First-principles data

The reaction Si-O + HCl → Si-Cl + H-O of one molecule with one Si-O bond in organosilicate glass (SiCOH) with two methyl groups to three Si (modelled as Si27C18O45H54) (at one 1.62 Å bond picked as typical, with the attacked Si bonded to 3 O and 1 C, and the leaving O to 2 Si at an angle of 150° to the bond) was studied in rev-vdW-DF2 on r2SCAN+rVV10 geometries (remark: the same calculation in r2SCAN+rVV10 missed its lab check on reaction energies; the glass is a bond-switching model), where its overall reaction energy from the free gas molecule and guest-free glass to the product (negative if downhill) equals 0.54 eV.